Relaxed structures from a DFT study of these cases:
- an O vacancy with added N near the interface of amorphous Al2O3 on SnO(001)
- an O vacancy near the interface of amorphous Al2O3 on SnO(001)

They can include metastable forms and reference structures, such as a clean host or a free molecule. Learned potentials proposed many of the starting structures, and made any amorphous part.

A periodic cell (Al50NO122Sn48, charge -1), relaxed in r2SCAN+rVV10:
221
Lattice="10.7281 0 0 0 10.7281 0 0 0 28.4067" pbc="T T T"
Sn 4.601 4.514 1.746
Sn 10.003 4.626 1.723
Sn 7.164 7.261 1.723
Sn 9.697 10.028 1.733
Sn 1.814 1.937 1.784
Sn 7.157 1.862 1.754
Sn 1.828 7.333 1.853
Sn 4.306 9.903 1.898
O 8.633 3.259 2.786
O 3.263 5.925 2.818
O 8.635 5.95 2.836
O 0.335 8.693 2.833
O 5.696 0.483 2.867
O 0.341 0.642 2.858
O 5.955 5.846 2.909
O 5.693 8.524 2.867
O 8.387 8.632 2.936
O 3.005 0.559 3.044
O 3.273 3.235 2.961
O 5.947 3.163 2.997
O 0.575 3.324 2.991
O 0.599 6.012 2.97
O 8.365 0.6 3.051
O 3.016 8.581 3.155
Sn 7.311 4.556 4.032
Sn 9.833 7.312 4.044
Sn 4.505 1.875 4.124
Sn 9.84 1.958 4.07
Sn 1.928 4.609 4.093
Sn 4.518 7.178 4.098
Sn 7.056 9.923 4.09
Sn 1.621 9.992 4.131
Sn 1.863 1.807 6.627
Sn 7.204 1.786 6.615
Sn 4.649 4.449 6.634
Sn 10.02 4.506 6.597
Sn 1.845 7.176 6.624
Sn 7.189 7.16 6.603
Sn 4.373 9.815 6.629
Sn 9.738 9.87 6.608
O 5.75 0.423 7.657
O 0.388 0.486 7.662
O 3.317 3.108 7.749
O 8.679 3.148 7.676
O 3.292 5.803 7.699
O 8.652 5.836 7.681
O 0.362 8.522 7.665
O 5.728 8.462 7.687
O 3.061 0.433 7.842
O 5.994 3.106 7.836
O 0.629 3.168 7.79
O 0.619 5.841 7.813
O 5.983 5.784 7.802
O 8.412 8.513 7.806
O 8.423 0.471 7.851
O 3.057 8.482 7.878
Sn 4.547 1.752 8.943
Sn 9.899 1.813 8.897
Sn 1.97 4.481 8.923
Sn 7.349 4.468 8.904
Sn 4.527 7.129 8.934
Sn 9.875 7.17 8.898
Sn 1.682 9.839 8.922
Sn 7.061 9.827 8.922
Sn 10.162 4.317 11.394
Sn 9.773 9.83 11.369
Sn 7.245 1.642 11.531
Sn 4.781 4.305 11.541
Sn 1.98 7.128 11.534
Sn 7.142 7.089 11.478
Sn 1.979 1.535 11.605
Sn 4.273 9.702 11.786
O 0.259 8.299 12.182
O 0.266 0.507 12.302
O 8.772 5.718 12.403
O 8.808 3.022 12.498
O 5.755 0.319 12.65
O 0.8 3.052 12.616
O 3.434 5.64 12.591
O 0.759 5.709 12.607
O 3.49 2.948 12.68
O 6.121 5.656 12.684
O 5.684 8.353 12.722
O 8.364 8.368 12.73
O 8.406 0.325 12.774
O 6.137 2.991 12.781
O 3.107 0.296 13.138
O 3.002 8.249 13.098
Sn 9.945 7.089 13.423
Sn 9.987 1.652 13.741
Sn 2.104 4.322 13.714
Sn 7.521 4.365 13.756
Sn 7.098 9.717 13.868
Sn 4.657 1.683 13.972
Sn 4.575 6.932 13.978
Sn 1.931 9.605 14.493
O 10.576 4.718 15.618
Al 10.514 6.688 15.948
N 3.176 9.013 16.113
O 1.655 6.38 16.163
Al 1.419 4.65 16.56
O 10.641 8.303 16.588
O 8.897 6.136 16.864
Al 9.526 4.491 17.011
Al 2.601 7.578 17.073
O 8.862 0.157 17.285
O 0.593 1.843 17.259
O 2.651 3.767 17.328
Al 3.841 10.037 17.428
O 8.641 3.055 17.484
O 5.814 4.074 17.609
Al 9.776 9.355 17.579
Al 9.723 1.625 17.807
O 3.405 0.928 17.894
Al 2.189 2.204 17.862
O 5.599 9.585 17.932
O 8.183 8.652 17.98
O 0.217 4.815 18.056
Al 7.292 10.332 18.13
O 4.048 7.057 18.216
Al 7.002 3.027 18.276
Al 8.241 6.934 18.28
O 6.671 1.333 18.645
O 1.65 7.21 18.632
O 6.566 6.696 18.705
Al 5.428 8.046 18.823
O 2.944 9.476 18.935
Al 5.8 5.108 18.987
O 10.619 9.551 19.157
Al 0.391 6.056 19.312
O 9.579 1.381 19.538
O 9.339 6.343 19.537
Al 3.125 6.305 19.58
O 2.116 2.035 19.703
O 7.112 4.138 19.75
Al 2.965 0.384 19.754
Al 1.47 8.721 19.796
O 7.636 10.259 19.938
O 1.812 5.163 20.2
O 4.525 5.344 20.237
Al 6.372 0.889 20.408
Al 9.474 10.201 20.396
O 4.511 0.69 20.6
O 5.63 8.483 20.58
O 0.462 7.411 20.723
Al 2.039 3.444 20.77
Al 9.969 2.142 21.022
O 2.955 7.471 20.95
O 1.848 10.091 21.002
Al 9.357 6.818 21.309
O 8.872 8.598 21.28
O 6.202 2.406 21.366
Al 7.227 3.975 21.539
Al 7.157 9.118 21.459
O 0.547 3.167 21.608
O 3.564 3.323 21.68
O 10.008 0.516 21.777
O 8.822 3.251 21.783
O 7.805 5.906 21.831
Al 4.408 8.044 21.811
Al 4.573 1.908 21.904
Al 1.436 6.524 21.973
O 6.753 0.049 22.061
Al 4.296 4.983 22.101
O 10.52 5.701 22.291
O 4.94 6.604 22.615
Al 2.035 9.573 22.66
O 2.593 5.392 22.817
Al 10.071 4.017 22.883
O 5.952 4.435 22.935
O 3.804 9.321 22.885
O 6.822 8.338 23.023
Al 6.668 6.446 23.073
O 1.444 7.938 23.152
Al 10.436 0.66 23.493
O 4.312 1.192 23.492
Al 7.319 0.696 23.56
O 1.305 10.703 23.774
O 10.399 2.377 23.895
O 8.879 0.026 24.064
O 7.226 2.362 24.051
O 9.05 4.501 24.281
Al 4.601 10.067 24.293
Al 2.6 4.915 24.543
Al 5.797 3.444 24.611
O 3.933 3.756 24.593
O 7.085 6.719 24.78
Al 6.865 8.528 24.836
O 6.347 10.486 24.771
Al 1.385 7.533 24.857
Al 3.671 1.921 25.045
O 1.007 4.384 25.095
O 5.066 8.487 25.187
O 2.825 6.52 25.335
Al 8.334 3.071 25.352
O 10.61 6.81 25.394
Al 0.426 2.631 25.517
O 2.03 1.919 25.648
Al 10.023 5.119 25.64
O 3.542 10.7 25.576
O 1.373 8.992 25.746
Al 1.626 0.079 25.754
O 5.237 2.123 25.828
O 6.925 4.11 25.829
O 10.63 0.656 25.914
Al 9.029 10.677 25.854
O 8.41 8.94 25.974
Al 4.253 7.284 26.23
Al 7.006 5.793 26.286
Al 6.256 0.83 26.379
O 7.961 1.271 26.351
O 9.796 3.415 26.389
Al 9.539 7.63 26.621
O 8.713 6.055 26.794
O 5.478 6.295 26.912
O 3.361 8.31 27.372
Al 3.826 10.067 27.35
Al 1.549 8.752 27.536
O 5.461 10.59 27.537
O 2.075 10.472 27.638
O 10.645 8.2 27.831

A periodic cell (Al50NO122Sn48, charge -1), relaxed in r2SCAN+rVV10:
221
Lattice="10.7281 0 0 0 10.7281 0 0 0 28.4067" pbc="T T T"
Sn 7.063 1.983 1.716
Sn 4.488 4.593 1.715
Sn 9.902 4.753 1.693
Sn 7.108 7.386 1.692
Sn 9.676 10.141 1.704
Sn 1.725 2.017 1.756
Sn 1.785 7.427 1.862
Sn 4.276 9.967 1.895
O 5.643 0.579 2.849
O 8.509 3.402 2.759
O 5.864 5.94 2.827
O 3.175 5.987 2.829
O 8.547 6.09 2.831
O 0.321 8.806 2.823
O 0.281 0.751 2.881
O 3.148 3.298 2.948
O 0.458 3.433 2.943
O 0.512 6.125 2.943
O 5.679 8.616 2.903
O 8.369 8.777 2.898
O 2.946 0.621 2.986
O 8.313 0.736 2.981
O 5.825 3.26 2.977
O 2.998 8.65 3.166
Sn 9.744 2.087 4.038
Sn 7.201 4.678 3.995
Sn 9.77 7.438 4.024
Sn 4.415 1.956 4.096
Sn 1.82 4.69 4.071
Sn 4.471 7.246 4.091
Sn 7.029 10.05 4.064
Sn 1.581 10.09 4.121
Sn 1.744 1.913 6.593
Sn 7.095 1.943 6.587
Sn 4.509 4.518 6.585
Sn 9.87 4.686 6.57
Sn 1.738 7.291 6.59
Sn 7.1 7.325 6.584
Sn 4.319 9.884 6.6
Sn 9.678 10.045 6.601
O 5.681 0.527 7.605
O 3.149 5.862 7.63
O 2.987 0.489 7.739
O 0.314 0.642 7.71
O 3.167 3.171 7.738
O 0.476 3.321 7.724
O 8.527 3.353 7.667
O 5.848 5.887 7.688
O 8.524 6.042 7.68
O 0.302 8.682 7.663
O 8.355 0.673 7.812
O 5.847 3.207 7.839
O 0.475 6.005 7.791
O 5.665 8.568 7.755
O 8.348 8.717 7.78
O 2.993 8.54 7.851
Sn 4.431 1.829 8.901
Sn 9.786 2 8.877
Sn 1.822 4.594 8.875
Sn 7.195 4.632 8.877
Sn 4.414 7.179 8.892
Sn 9.78 7.349 8.888
Sn 1.636 9.951 8.902
Sn 6.991 9.999 8.906
Sn 9.918 4.616 11.338
Sn 1.809 1.742 11.399
Sn 4.619 4.417 11.419
Sn 9.612 10.048 11.449
Sn 7.068 1.869 11.519
Sn 1.906 7.188 11.511
Sn 6.909 7.303 11.614
Sn 4.308 9.682 11.762
O 3.092 5.585 12.244
O 0.246 0.658 12.421
O 0.581 3.268 12.446
O 8.567 6.064 12.379
O 3.288 2.943 12.538
O 8.595 3.338 12.481
O 5.968 5.662 12.489
O 0.205 8.69 12.483
O 5.661 0.442 12.583
O 0.501 5.96 12.581
O 2.931 0.291 12.734
O 8.322 0.622 12.723
O 8.264 8.667 12.818
O 5.923 3.061 12.887
O 2.806 8.308 13.123
O 5.548 8.58 13.159
Sn 9.78 7.299 13.464
Sn 1.98 4.426 13.56
Sn 9.854 2.005 13.7
Sn 7.23 4.564 13.761
Sn 4.445 1.752 13.874
Sn 1.51 9.905 13.919
Sn 7.008 10.017 13.952
Sn 4.178 7.437 14.586
O 10.501 4.589 15.583
Al 10.443 6.541 15.879
O 1.542 6.263 16.036
N 3.278 8.727 16.102
Al 1.418 4.523 16.448
O 0.177 8.204 16.671
O 8.981 6.066 16.911
Al 1.975 7.739 16.897
O 2.646 3.514 17.032
Al 9.565 4.391 17.06
O 8.943 0.054 17.269
O 0.623 1.613 17.269
Al 3.932 9.787 17.411
O 8.679 2.97 17.538
O 5.86 4.046 17.621
Al 9.924 9.304 17.6
O 3.461 0.706 17.82
Al 9.752 1.53 17.83
Al 2.25 2.009 17.757
O 8.364 8.547 17.931
O 5.708 9.413 17.937
O 0.324 4.686 18.009
Al 7.381 10.218 18.121
Al 7.008 2.978 18.325
O 4.429 6.667 18.444
Al 8.405 6.857 18.363
O 6.752 1.237 18.649
O 1.786 7.077 18.603
O 6.805 6.647 18.9
Al 5.572 7.912 18.922
O 3.046 9.304 18.933
Al 5.779 5.15 18.97
O 0.019 9.433 19.18
Al 0.539 5.896 19.308
O 9.628 1.243 19.554
O 2.257 1.925 19.622
Al 3.268 6.148 19.629
O 9.5 6.176 19.56
Al 3.077 0.254 19.706
O 7.124 4.077 19.761
Al 1.617 8.566 19.854
O 7.719 10.117 19.922
O 1.926 5.005 20.16
Al 6.467 0.773 20.41
O 4.601 5.13 20.383
Al 9.569 10.079 20.404
O 4.605 0.56 20.586
Al 2.135 3.289 20.748
O 0.585 7.276 20.73
O 5.709 8.401 20.658
Al 10.022 2.024 21.028
O 3.039 7.349 20.974
O 1.973 9.975 21.009
Al 9.458 6.681 21.324
O 8.971 8.466 21.268
O 6.273 2.285 21.377
Al 7.28 3.875 21.526
Al 7.256 8.999 21.486
O 0.613 3.049 21.551
O 10.102 0.397 21.786
O 8.883 3.141 21.788
O 3.593 3.15 21.758
Al 4.649 1.768 21.908
O 7.904 5.798 21.86
Al 4.492 7.91 21.862
Al 1.526 6.419 22.019
O 6.887 10.673 22.06
Al 4.373 4.828 22.171
O 10.619 5.583 22.315
O 5.02 6.479 22.684
Al 2.134 9.474 22.678
Al 10.143 3.901 22.882
O 2.666 5.279 22.855
O 3.891 9.199 22.923
O 6.048 4.31 22.967
Al 6.761 6.331 23.1
O 6.934 8.228 23.053
O 1.527 7.84 23.178
Al 10.535 0.564 23.5
O 4.416 1.06 23.508
Al 7.414 0.594 23.573
O 1.399 10.601 23.788
O 10.527 2.286 23.883
O 7.324 2.253 24.082
O 8.979 10.666 24.081
O 9.146 4.388 24.301
Al 4.694 9.959 24.317
Al 5.894 3.337 24.628
O 4.027 3.657 24.606
Al 2.687 4.813 24.584
O 7.172 6.609 24.808
O 6.442 10.381 24.784
Al 1.476 7.437 24.887
Al 6.958 8.421 24.859
Al 3.764 1.814 25.047
O 1.103 4.286 25.156
O 5.162 8.386 25.22
Al 8.418 2.969 25.384
O 2.915 6.425 25.367
O 10.699 6.71 25.418
Al 0.519 2.53 25.53
O 3.632 10.596 25.596
O 2.125 1.819 25.652
Al 10.116 5.014 25.659
O 5.326 2.016 25.84
O 1.458 8.897 25.773
Al 1.717 10.711 25.769
O 10.722 0.569 25.921
O 7.011 4.006 25.859
Al 9.123 10.579 25.87
O 8.495 8.842 25.981
Al 7.089 5.689 26.311
Al 4.342 7.19 26.265
Al 6.345 0.722 26.392
O 8.05 1.164 26.382
O 9.884 3.305 26.408
Al 9.618 7.535 26.631
O 8.798 5.957 26.816
O 5.567 6.197 26.95
O 3.444 8.222 27.404
Al 3.907 9.979 27.369
Al 1.62 8.674 27.571
O 2.154 10.394 27.649
O 5.55 10.488 27.556
O 10.695 8.146 27.843

A periodic cell (Al50NO122Sn48, charge +4, net moment 1 μB), relaxed in r2SCAN+rVV10:
221
Lattice="10.7281 0 0 0 10.7281 0 0 0 28.4067" pbc="T T T"
Sn 2.535 1.446 1.928
Sn 7.915 1.405 1.904
Sn 5.143 4.051 1.884
Sn 10.534 4.158 1.93
Sn 2.468 6.793 1.948
Sn 7.838 6.786 1.89
Sn 5.227 9.399 1.882
Sn 10.618 9.536 1.988
O 9.222 8.18 3.023
O 3.917 0.032 3.071
O 6.6 0.02 3.078
O 6.536 2.7 3.067
O 1.159 2.825 3.11
O 9.219 2.798 3.116
O 3.788 5.402 3.083
O 6.459 5.383 3.055
O 9.145 5.491 3.121
O 3.843 8.075 3.136
O 9.28 0.118 3.17
O 1.251 0.166 3.203
O 3.854 2.736 3.173
O 1.107 5.494 3.182
O 6.551 8.056 3.185
O 1.167 8.187 3.194
Sn 5.223 1.374 4.206
Sn 2.494 4.106 4.249
Sn 7.822 4.098 4.202
Sn 5.171 6.723 4.218
Sn 10.501 6.833 4.24
Sn 7.896 9.448 4.218
Sn 10.587 1.48 4.253
Sn 2.564 9.489 4.254
Sn 7.846 1.4 6.744
Sn 5.118 4.065 6.736
Sn 10.502 4.088 6.746
Sn 2.446 6.763 6.747
Sn 7.806 6.777 6.724
Sn 5.155 9.439 6.749
Sn 10.528 9.47 6.748
Sn 2.475 1.394 6.764
O 1.15 0.074 7.912
O 3.83 0.053 7.904
O 6.516 0.051 7.9
O 9.203 0.068 7.907
O 1.129 2.744 7.893
O 3.798 2.726 7.916
O 6.475 2.738 7.877
O 9.167 2.757 7.91
O 1.095 5.432 7.915
O 3.775 5.395 7.891
O 6.447 5.418 7.852
O 9.126 5.445 7.872
O 1.108 8.121 7.9
O 3.805 8.085 7.892
O 6.485 8.091 7.912
O 9.161 8.128 7.851
Sn 7.801 4.094 9.024
Sn 5.127 6.743 9.028
Sn 10.477 6.78 9.03
Sn 7.841 9.444 9.037
Sn 5.163 1.394 9.056
Sn 10.518 1.413 9.058
Sn 2.446 4.079 9.052
Sn 2.474 9.44 9.067
Sn 7.634 6.755 11.423
Sn 10.456 3.968 11.542
Sn 7.813 1.381 11.63
Sn 5.033 3.988 11.632
Sn 2.459 6.75 11.634
Sn 10.574 9.567 11.631
Sn 5.127 9.444 11.733
Sn 2.479 1.333 11.834
O 9.133 8.122 12.394
O 8.993 5.417 12.503
O 6.345 5.395 12.603
O 0.956 5.457 12.618
O 6.431 2.708 12.727
O 6.453 8.044 12.74
O 6.53 0.029 12.787
O 9.222 0.071 12.754
O 1.075 2.722 12.771
O 9.105 2.766 12.757
O 3.685 5.353 12.753
O 1.13 8.137 12.847
O 3.755 8.051 12.893
O 3.784 2.662 12.952
O 1.216 0.029 13.071
O 3.849 10.686 13.065
Sn 10.297 6.717 13.525
Sn 7.75 4.12 13.841
Sn 7.881 9.381 13.864
Sn 2.381 4.069 13.97
Sn 5.145 6.663 13.983
Sn 2.478 9.351 13.97
Sn 5.23 1.403 14.109
Sn 10.428 1.485 14.105
O 10.243 4.588 15.49
N 2.825 9.106 15.905
Al 10.153 7.172 16.02
O 1.182 6.579 16.104
O 10.28 8.843 16.334
Al 0.908 4.855 16.6
O 8.585 6.469 16.68
Al 9.096 4.74 16.828
O 2.998 1.273 16.88
Al 2.162 7.786 16.985
O 8.374 0.493 17.115
O 0.133 2.094 17.15
O 2.212 4.018 17.248
Al 3.379 10.374 17.17
O 8.181 3.352 17.363
O 5.404 4.394 17.449
Al 9.324 9.728 17.439
Al 1.828 2.356 17.568
Al 9.259 1.93 17.715
O 5.117 9.871 17.741
O 7.752 8.948 17.758
O 10.443 5.127 17.946
Al 6.812 10.643 17.989
Al 7.8 7.239 18.122
O 3.56 7.394 18.115
Al 6.545 3.314 18.164
O 6.188 1.62 18.518
O 6.115 6.998 18.502
O 1.128 7.551 18.473
Al 4.988 8.352 18.688
O 2.381 9.979 18.659
Al 5.371 5.402 18.858
O 10.118 9.833 19.039
Al 10.651 6.336 19.24
O 9.055 1.636 19.415
O 1.836 2.196 19.419
O 8.864 6.648 19.394
Al 2.693 6.585 19.492
O 6.658 4.426 19.624
Al 0.952 9.005 19.648
O 7.141 10.503 19.785
Al 2.455 0.572 19.864
O 1.384 5.427 19.993
O 4.097 5.648 20.103
Al 5.923 1.161 20.29
Al 8.967 10.466 20.29
O 5.152 8.762 20.444
O 4.057 0.935 20.498
Al 1.61 3.664 20.485
O 10.725 7.682 20.602
O 2.486 7.793 20.792
Al 9.476 2.411 20.884
O 1.369 10.305 20.91
O 5.747 2.686 21.225
Al 8.851 7.089 21.188
O 8.382 8.868 21.169
O 0.109 3.409 21.31
Al 6.757 4.262 21.421
Al 6.669 9.389 21.357
O 3.089 3.601 21.484
O 9.534 0.784 21.644
O 8.355 3.532 21.658
O 7.313 6.197 21.717
Al 3.942 8.319 21.695
Al 4.123 2.215 21.767
O 6.311 0.335 21.934
Al 0.943 6.804 21.882
Al 3.812 5.251 21.981
O 10.042 5.957 22.129
O 4.446 6.875 22.497
Al 1.548 9.816 22.587
Al 9.594 4.295 22.748
O 2.114 5.685 22.692
O 5.471 4.708 22.804
O 3.322 9.596 22.766
O 6.287 8.631 22.922
Al 6.171 6.724 22.971
O 0.956 8.198 23.057
O 3.851 1.494 23.348
Al 6.822 1.006 23.447
Al 9.947 0.968 23.357
O 0.815 0.268 23.635
O 9.999 2.699 23.702
O 8.386 0.358 23.944
O 6.744 2.666 23.957
O 8.566 4.796 24.15
Al 4.127 10.373 24.145
O 3.454 4.069 24.445
Al 2.125 5.231 24.429
Al 5.311 3.747 24.493
O 5.854 0.058 24.671
O 6.553 7.017 24.688
Al 6.355 8.826 24.744
Al 0.906 7.82 24.769
Al 3.183 2.245 24.883
O 0.524 4.716 24.979
O 4.554 8.823 25.161
Al 7.825 3.404 25.251
O 2.353 6.83 25.265
O 10.118 7.123 25.286
O 3.034 0.279 25.394
Al 10.675 2.963 25.359
O 1.544 2.239 25.488
Al 9.536 5.428 25.505
Al 1.119 0.421 25.559
O 0.884 9.318 25.607
Al 8.521 0.272 25.726
O 4.731 2.424 25.703
O 6.415 4.43 25.729
O 10.13 0.979 25.763
O 7.927 9.251 25.88
Al 6.502 6.109 26.204
Al 3.756 7.597 26.201
Al 5.73 1.131 26.292
O 7.439 1.553 26.297
O 9.309 3.716 26.254
Al 9.053 7.933 26.504
O 8.221 6.365 26.694
O 5.013 6.653 26.912
Al 3.302 10.401 27.099
O 2.825 8.651 27.362
Al 1.024 9.154 27.371
O 1.591 0.117 27.483
O 4.865 0.254 27.511
O 10.189 8.472 27.741

A periodic cell (Al50NO122Sn48, net moment 1 μB), relaxed in r2SCAN+rVV10:
221
Lattice="10.7281 0 0 0 10.7281 0 0 0 28.4067" pbc="T T T"
Sn 9.945 4.648 1.741
Sn 7.152 7.295 1.747
Sn 9.724 10.035 1.748
Sn 1.784 1.94 1.794
Sn 7.123 1.894 1.767
Sn 4.543 4.548 1.77
Sn 1.827 7.338 1.884
Sn 4.332 9.916 1.915
O 8.568 3.292 2.835
O 5.7 0.518 2.922
O 0.345 0.648 2.918
O 3.225 5.928 2.912
O 5.909 5.884 2.922
O 8.59 5.977 2.889
O 5.729 8.56 2.941
O 0.364 8.703 2.884
O 8.37 0.629 3.042
O 3.205 3.248 2.989
O 5.881 3.201 3.01
O 0.511 3.332 3
O 0.556 6.019 2.987
O 8.417 8.663 2.961
O 3.01 0.573 3.052
O 3.042 8.593 3.185
Sn 7.252 4.588 4.049
Sn 4.469 1.901 4.135
Sn 9.809 1.977 4.082
Sn 1.868 4.611 4.114
Sn 4.511 7.206 4.137
Sn 9.824 7.33 4.067
Sn 7.078 9.958 4.109
Sn 1.643 10.007 4.152
Sn 1.825 1.844 6.617
Sn 7.163 1.835 6.599
Sn 4.572 4.505 6.62
Sn 9.943 4.545 6.581
Sn 1.815 7.217 6.612
Sn 7.161 7.212 6.596
Sn 4.391 9.871 6.628
Sn 9.758 9.905 6.598
O 0.391 0.521 7.689
O 5.752 0.484 7.692
O 8.599 3.193 7.682
O 3.226 5.851 7.719
O 8.586 5.878 7.691
O 5.742 8.524 7.713
O 0.375 8.557 7.686
O 3.068 0.483 7.819
O 8.427 0.515 7.798
O 0.552 3.205 7.758
O 3.239 3.161 7.75
O 5.919 3.167 7.797
O 5.914 5.842 7.775
O 0.551 5.876 7.777
O 3.066 8.534 7.84
O 8.425 8.559 7.784
Sn 4.508 1.819 8.935
Sn 9.855 1.858 8.881
Sn 1.89 4.523 8.908
Sn 7.271 4.518 8.89
Sn 4.495 7.181 8.928
Sn 9.847 7.208 8.891
Sn 1.698 9.882 8.92
Sn 7.083 9.881 8.915
Sn 10.077 4.379 11.341
Sn 9.754 9.89 11.326
Sn 7.072 7.157 11.431
Sn 1.928 1.63 11.517
Sn 7.202 1.713 11.465
Sn 4.704 4.412 11.474
Sn 1.918 7.203 11.492
Sn 4.262 9.787 11.71
O 0.243 0.582 12.233
O 0.224 8.382 12.209
O 8.738 3.076 12.45
O 8.693 5.772 12.352
O 0.729 3.124 12.529
O 3.348 5.742 12.536
O 0.666 5.78 12.542
O 5.732 0.407 12.592
O 3.423 3.037 12.584
O 6.038 5.734 12.622
O 8.383 0.367 12.673
O 6.067 3.077 12.676
O 5.652 8.441 12.664
O 8.319 8.416 12.667
O 3.077 0.39 13.03
O 2.969 8.369 13.008
Sn 9.867 7.137 13.375
Sn 9.952 1.721 13.684
Sn 2.035 4.39 13.65
Sn 7.433 4.431 13.706
Sn 7.064 9.793 13.803
Sn 4.61 1.79 13.897
Sn 4.497 7.035 13.953
Sn 1.892 9.742 14.387
O 10.474 4.614 15.594
Al 10.392 6.569 15.875
O 1.5 6.315 16.032
N 2.996 9.016 16.084
Al 1.365 4.59 16.51
O 0.067 8.227 16.645
O 8.903 6.106 16.875
Al 1.898 7.804 16.886
O 2.607 3.613 17.112
Al 9.503 4.438 17.055
O 8.875 0.112 17.253
O 0.563 1.722 17.261
Al 3.828 9.9 17.427
O 8.611 3.021 17.52
O 5.802 4.115 17.593
Al 9.838 9.347 17.585
Al 9.69 1.587 17.819
Al 2.179 2.102 17.807
O 3.396 0.815 17.864
O 8.273 8.606 17.911
O 5.618 9.492 17.902
O 0.245 4.77 18.023
Al 7.302 10.284 18.112
Al 6.94 3.043 18.308
Al 8.318 6.912 18.329
O 4.323 6.772 18.402
O 6.68 1.304 18.637
O 1.706 7.165 18.591
Al 5.711 5.213 18.946
O 6.712 6.715 18.861
Al 5.487 7.992 18.896
O 3.008 9.381 18.961
O 10.677 9.502 19.154
Al 0.459 5.989 19.314
O 9.568 1.313 19.543
O 9.419 6.268 19.542
Al 3.196 6.23 19.611
Al 3.009 0.333 19.734
O 2.166 1.999 19.659
O 7.057 4.149 19.74
Al 1.552 8.647 19.847
O 7.65 10.19 19.907
O 1.852 5.093 20.162
Al 6.402 0.849 20.404
O 4.534 5.219 20.355
Al 9.503 10.155 20.388
O 4.543 0.64 20.596
O 5.645 8.475 20.637
O 0.513 7.357 20.719
Al 2.066 3.379 20.766
Al 9.96 2.103 21.015
O 2.968 7.427 20.962
O 1.892 10.054 21.008
Al 9.384 6.764 21.312
O 8.906 8.549 21.261
O 6.216 2.365 21.366
Al 7.218 3.956 21.509
Al 7.19 9.074 21.474
O 0.546 3.128 21.567
O 10.032 0.475 21.772
O 3.54 3.239 21.751
O 8.819 3.222 21.773
O 7.834 5.876 21.845
Al 4.425 7.989 21.842
Al 4.594 1.855 21.906
Al 1.459 6.493 22.003
O 6.827 0.021 22.053
Al 4.314 4.914 22.152
O 10.549 5.664 22.299
O 4.957 6.561 22.667
Al 2.067 9.549 22.673
O 2.602 5.357 22.843
Al 10.077 3.981 22.872
O 3.827 9.275 22.91
O 5.985 4.39 22.956
O 6.87 8.306 23.047
Al 6.697 6.409 23.091
O 1.463 7.915 23.166
Al 10.468 0.64 23.48
O 4.36 1.139 23.502
Al 7.359 0.668 23.565
O 1.331 10.679 23.782
O 10.446 2.356 23.89
O 8.922 0.008 24.078
O 7.266 2.326 24.077
O 9.088 4.47 24.295
Al 4.64 10.037 24.297
Al 5.838 3.415 24.62
O 3.968 3.734 24.602
Al 2.628 4.887 24.57
O 7.113 6.686 24.802
O 6.387 10.455 24.78
Al 1.42 7.508 24.871
Al 6.904 8.497 24.854
Al 3.707 1.897 25.039
O 1.046 4.358 25.145
O 5.105 8.467 25.222
Al 8.365 3.048 25.369
O 2.861 6.499 25.357
O 10.648 6.784 25.417
Al 0.458 2.603 25.525
O 2.067 1.892 25.646
O 3.569 10.664 25.577
Al 1.654 0.062 25.747
Al 10.063 5.088 25.651
O 5.266 2.091 25.836
O 1.399 8.973 25.757
O 10.666 0.641 25.942
O 6.955 4.082 25.852
Al 9.066 10.656 25.865
O 8.453 8.916 25.995
Al 7.039 5.765 26.305
Al 4.291 7.254 26.254
Al 6.287 0.797 26.383
O 7.991 1.234 26.386
O 9.826 3.384 26.405
Al 9.578 7.605 26.638
O 8.747 6.033 26.821
O 5.519 6.276 26.955
Al 3.857 10.041 27.32
O 3.388 8.284 27.399
Al 1.579 8.744 27.536
O 5.48 10.578 27.561
O 2.118 10.455 27.655
O 10.684 8.176 27.862
